Simulation summary

Compound & Symmetry & measured & Theory & Bulk modulus B0 [GPa] \\
\hline
Cu2 O7 V2 & P21/c, no. 14 & Cu2 O7 V2 (phase not stated): bulk modulus = 64 GPa & r²SCAN+U & 56 \\
Ge1 Os1 Se1 & Pmn21, no. 31 & - & r²SCAN+rVV10 & 159 \\
F3 Ge5 Li13 Ni6 O21 & Cm, no. 8 & - & r2SCAN meta-GGA & 131 \\
Ba5 Bi6 O18 & R3, no. 146 & - & r2SCAN meta-GGA & 104 \\